DFT results

At the OFR2 level, Ti<sub>2</sub>AgCuGa<sub>2</sub> [P-6m2] (at a pressure of 12 GPa) shows an atomic volume of 13.9 Å³ per atom.